Simulation summary

Within r²SCAN, Ru on In's site in zinc-blende InP (F-43m) (net spin 1 μB at charge 0 and 2 μB at charge -1) (remark: one charge would lose its carrier to a band) is found to have a mass-weighted displacement ΔQ between the charge states (0/-1) of 2.50 amu^½ Å and a largest displacement of an atom between the charge states (0/-1) of 0.11 Å.
Within HISS, the Cl_O defect in a-In-Ga-Zn-O with a cation ratio of In:Ga:Zn = 1:1:2 (O site whose first coordination shell was Zn at 1.93, 2.01 and 2.11 Å plus In at 2.08 Å) (remark: a learned potential made the glass; not checked against measurements; one site in one model; includes a lasting rearrangement of the glass) is found to have a Fermi level, counted upwards from the conduction band minimum, at which the ion takes two electrons and parts into a neutral O vacancy and a distant ion (charge +1) of 0.07 eV.
The etch step (*Si)2(*SiH)SiH + Br(g) → (*Si)2(*SiH)Si• + HBr(g) (Br• taking H) on Si(100)-2×1 with the dangling bond of every dimer atom saturated by one H (A_cell = 1.18 nm²) was studied in r²SCAN+rVV10 (remark: the saddle may be that of another motion), where its Br-H distance at the transition state (a bond that the reaction forms) equals 1.54 Å and its Si-H distance at the transition state (a bond that the reaction breaks) equals 1.93 Å.
An O atom (bonded to 2 In and 1 Ga; 2.59 Å from the defect) at an O vacancy with one H 3.0 Å away (charge -1; as H on metal; the missing O was bonded to 3 Ga; the metals nearest to the vacant site are Ga at 1.4 Å, Ga at 1.7 Å, Ga at 2.2 Å, Ga at 3.5 Å and Ga at 3.5 Å) in amorphous In-Ga oxide (In:Ga = 1:5) was studied in r²SCAN (remark: such values missed their lab check; a learned potential made the glass; metals trap two of the electrons, and in HSE06 such forms are almost never as stable as charge +1; includes a lasting rearrangement of the glass), where its quadrupole coupling C_Q of ¹⁷O equals 6.06 MHz and its field-gradient asymmetry η equals 0.23.
Within r²SCAN+rVV10, BCl3 adsorbed on TiN(111) terminated by a complete F layer on the sites of the next N layer (1.08 intact molecules per nm²) (remark: an idealized termination) is found to have a deformation energy of the surface of 0.00 eV, a deformation energy of the adsorbate of 0.00 eV, an interaction energy of the deformed adsorbate and surface of -0.36 eV, a nonlocal dispersion term of the adsorption energy of -0.28 eV, a zero-point energy change on adsorption of 0.01 eV and a highest harmonic wavenumber of the adsorbate of 947 cm-1.
the reaction of GeCl4 with CH3SH to form GeCl3SCH3 and HCl in the gas phase was studied in ωB97X-D3(BJ), where its reaction entropy at 298 K and 1 bar equals -3.5 J/(mol K) and its zero-point contribution to the reaction enthalpy equals -3.4 kJ/mol.
Within r²SCAN+rVV10, the band of the Ga-O stretch of OH bonded to Ga and Hf (mixed with the Hf-O stretch of OH bonded to Ga and Hf; one mode per cell) at the reacting site after the step O-HfCl3* + H2O → O-HfCl2(OH)* + HCl (earlier: HfCl4 binds at O-H and loses Cl as HCl) on OH-terminated amorphous InGaZnO4 (6.9 OH nm⁻²) (1.2 nm² per periodic cell) (remark: one small patch, and a learned potential made the glass; other bonds also changed, which the equation doesn't show; the product may have lower forms; less sure, as it couples to atoms that were held) is found to have a share of the named motion in the band of 35 %.
The Ar interstitial in Si2CN4 (Aea2) was studied in r²SCAN with HSE06 band edges (remark: the carriers may be the host's own; a lower state may be missing; a charge may not be stable), where its lowest stable charge equals -4 e.